DFT results

PET-OMat-S (machine-learned potential) gives ScAgCuIn (space group F-43m) (+2% biaxial strain in the (001) plane) a cell volume per atom of 18.3 Å^3/atom.
HSE03 gives Ta2RuAlN2 (space group P4/nmm) a cell volume per atom of 12.5 Å^3/atom.
MACE-MPA-0 (machine-learned potential) gives ScAgSSe (space group Cm) (-1% biaxial strain in the (010) plane) a cell volume per atom of 20.9 Å^3/atom.
vdW-DF3-opt1 gives NbAgGa2 (space group P4/mmm) a cell volume per atom of 16.0 Å^3/atom.
TPSSh predicts that Ag2HfWO6 (space group R-3) has a cell volume per atom of 12.3 Å^3/atom.
r2SCAN predicts that MoIrAl (space group Imma) has a cell volume per atom of 14.7 Å^3/atom.
optB86b-vdW predicts that In4AlSb3P2 (space group Cm) (+1% biaxial strain in the (001) plane) has a cell volume per atom of 30.5 Å^3/atom.
HSE06 gives HfScRh2Cu2Si4 (space group C222) a cell volume per atom of 14.7 Å^3/atom.